DFT results

Q: What does HSE give for Co4Fe4Pd3PtNi4 (C2/m)?
A: The electronic DOS in a window of about ±0.4 eV centered on the Fermi energy is 0.310 states/eV per atom, the electron spin polarization in an energy window around EF is -38.57 % and the largest local spin magnetic moment μ_spin is 3.384 μ_B.

Task: estimate the r2SCAN+SOC result for the neutral point defect V_S in rhombohedral Sc4SeS2 (R-3m) (28-atom host supercell).
Answer: electronic DOS in a window of about ±0.4 eV centered on the Fermi energy 0.647 states/eV per atom

Q: What does GGA-PBEsol give for orthorhombic Sn4Ni (Ccce)?
A: The electronic DOS in a window of about ±0.4 eV centered on the Fermi energy is 0.416 states/eV per atom.

Q: What does OFR2 give for the point defect Er_Dy in cubic CdNi4Dy (F-43m) (substituted fraction x = 1/4) (remark: not the ground state)?
A: The electronic DOS in a window of about ±0.4 eV centered on the Fermi energy is 1.196 states/eV per atom, the electron spin polarization in an energy window around EF is -31.73 %, the total spin magnetic moment of the cell is 17.92 μ_B and the largest local spin magnetic moment μ_spin is 4.710 μ_B.

Task: estimate the vdW-DF-C09 result for Ca2LaFe3O9 (P-3m1).
Answer: electronic DOS in a window of about ±0.4 eV centered on the Fermi energy 0.322 states/eV per atom, electron spin polarization in an energy window around EF -50.72 % and largest local spin magnetic moment μ_spin 2.676 μ_B

Task: estimate the GGA-PBEsol result for TiCoIr (Imma).
Answer: electronic DOS in a window of about ±0.4 eV centered on the Fermi energy 1.359 states/eV per atom

Task: estimate the v2-sregTM result for the neutral point defect Nb_Mo in rhombohedral MoNbSe4 (R3m) (24-atom host supercell).
Answer: electronic DOS in a window of about ±0.4 eV centered on the Fermi energy 0.559 states/eV per atom

Q: What does TM give for a neutral Sr-on-Ba antisite in Ba2SrAg6 (P-31m) (27-atom cell)?
A: The electronic DOS in a window of about ±0.4 eV centered on the Fermi energy is 0.426 states/eV per atom.

Task: estimate the GGA-PBEsol result for the neutral point defect Cr_Mn (site 1 of 2) in rhombohedral CrMn2GeS6 (R3) (30-atom host supercell).
Answer: electronic DOS in a window of about ±0.4 eV centered on the Fermi energy 0.489 states/eV per atom, electron spin polarization in an energy window around EF -65.74 %, total spin magnetic moment of the cell 19 μ_B and largest local spin magnetic moment μ_spin 2.418 μ_B

Task: estimate the GGA-PBEsol result for trigonal V3Sr2BaO9 (P-3m1).
Answer: electronic DOS in a window of about ±0.4 eV centered on the Fermi energy 0.344 states/eV per atom

Q: What does r2SCAN+SOC give for a neutral Zr vacancy (next to 1 N) in Zr2Nb2CN (P4mm) (24-atom cell)?
A: The electronic DOS in a window of about ±0.4 eV centered on the Fermi energy is 0.716 states/eV per atom.

Task: estimate the BEEF-vdW result for Sb substituting for Si in V3Mo3Si2 (R32) (1 in 8).
Answer: electronic DOS in a window of about ±0.4 eV centered on the Fermi energy 0.535 states/eV per atom

Q: What does SOGGA give for cubic Pt3V (Pm-3m)?
A: The electronic DOS in a window of about ±0.4 eV centered on the Fermi energy is 1.035 states/eV per atom, the electron spin polarization in an energy window around EF is 68.03 % and the largest local spin magnetic moment μ_spin is 1.419 μ_B.
As measured, Pt3V (phase not stated) has an ordered moment of 1 μB (for V, 1.7 K, atomically ordered).

Q: What does rMS-RPBEl give for the neutral point defect N_i in rhombohedral AlV2N (R-3m) (28-atom host supercell)?
A: The electronic DOS in a window of about ±0.4 eV centered on the Fermi energy is 0.769 states/eV per atom.

Q: What does GGA-PBEsol give for the neutral point defect V_Ta in hexagonal FeTaB4 (P6/mmm) (24-atom host supercell)?
A: The electronic DOS in a window of about ±0.4 eV centered on the Fermi energy is 0.521 states/eV per atom.

Q: What does BLYP give for monoclinic WTaSi4 (C2/m)?
A: The electronic DOS in a window of about ±0.4 eV centered on the Fermi energy is 0.251 states/eV per atom.

Task: estimate the GGA-PBEsol result for V6WO12 (R-3).
Answer: electronic DOS in a window of about ±0.4 eV centered on the Fermi energy 0.596 states/eV per atom, electron spin polarization in an energy window around EF 81.55 % and largest local spin magnetic moment μ_spin 1.524 μ_B

Q: What does rMS-RPBEl give for the point defect Mo_Au in purple gold (Al2Au) (25% Mo substitution)?
A: The electronic DOS in a window of about ±0.4 eV centered on the Fermi energy is 0.446 states/eV per atom.

Q: What does r2SCAN-L give for W substituting for Ti (site 5 of 5) in Hf2ZrTi5N8 (R3m) (20% W)?
A: The electronic DOS in a window of about ±0.4 eV centered on the Fermi energy is 0.419 states/eV per atom.

Task: estimate the AM05 result for A15 SnV3.
Answer: electronic DOS in a window of about ±0.4 eV centered on the Fermi energy 1.381 states/eV per atom

Task: estimate the r2SCAN-L result for the point defect Ta_Cr in L12 Pt3Cr (substituted fraction x = 1/8).
Answer: electronic DOS in a window of about ±0.4 eV centered on the Fermi energy 1.034 states/eV per atom, electron spin polarization in an energy window around EF 50.23 % and largest local spin magnetic moment μ_spin 3.097 μ_B

Q: What does GGA-PBEsol give for the neutral point defect Ta_Ni in tetragonal Ni2Ta3 (I4/mmm) (25-atom host supercell)?
A: The electronic DOS in a window of about ±0.4 eV centered on the Fermi energy is 0.854 states/eV per atom.

Task: estimate the MS-PBEl result for the point defect O_S (3-fold site) in lacunar spinel AlV4S8 (F-43m) (3.12% O substitution).
Answer: electronic DOS in a window of about ±0.4 eV centered on the Fermi energy 0.269 states/eV per atom, electron spin polarization in an energy window around EF 90.68 %, total spin magnetic moment of the cell 28 μ_B and largest local spin magnetic moment μ_spin 1.787 μ_B

Task: estimate the r²SCAN result for a neutral Se vacancy (3-fold site) in Co5Se8 (I-4m2) (26-atom cell).
Answer: electronic DOS in a window of about ±0.4 eV centered on the Fermi energy 0.653 states/eV per atom

Q: What does r²SCAN give for the neutral point defect Zr_Hf in rhombohedral ZrHfCS (R3m) (28-atom host supercell) (remark: doubtful)?
A: The electronic DOS in a window of about ±0.4 eV centered on the Fermi energy is 0.168 states/eV per atom.

Task: estimate the GGA-PBEsol result for In substituting for Al in Sr3Al2Sn4 (C2/m) (1 in 6).
Answer: electronic DOS in a window of about ±0.4 eV centered on the Fermi energy 0.266 states/eV per atom

Q: What does rVV10 give for triclinic Ge3Bi2Te6 (P1)?
A: The electronic DOS in a window of about ±0.4 eV centered on the Fermi energy is 0.267 states/eV per atom.

Q: What does GGA-PBEsol give for the point defect Ge_In in cubic InTi3 (Pm-3m) (substituted fraction x = 1/8)?
A: The electronic DOS in a window of about ±0.4 eV centered on the Fermi energy is 1.287 states/eV per atom.

Q: What does GGA-PBEsol give for the point defect Y_Np in tetragonal CuNpPO (P4/nmm) (substituted fraction x = 1/8)?
A: The electronic DOS in a window of about ±0.4 eV centered on the Fermi energy is 1.153 states/eV per atom, the electron spin polarization in an energy window around EF is 91.91 %, the total spin magnetic moment of the cell is 20.63 μ_B and the largest local spin magnetic moment μ_spin is 2.632 μ_B.

Q: What does GGA-PBEsol give for the neutral point defect Zn_Al in tetragonal AlZn2CaSi (I-4m2) (25-atom host supercell)?
A: The electronic DOS in a window of about ±0.4 eV centered on the Fermi energy is 0.235 states/eV per atom.

Task: estimate the GGA-PBEsol result for the point defect Cu_Mn in tetragonal Ga2Pt2FeMnTi2 (P-4m2) (substituted fraction x = 1/4).
Answer: electronic DOS in a window of about ±0.4 eV centered on the Fermi energy 0.469 states/eV per atom, electron spin polarization in an energy window around EF 18.92 %, total spin magnetic moment of the cell 4.051 μ_B and largest local spin magnetic moment μ_spin 1.393 μ_B

Task: estimate the r²SCAN result for trigonal Mo2WO8 (P-3m1).
Answer: electronic DOS in a window of about ±0.4 eV centered on the Fermi energy 0.273 states/eV per atom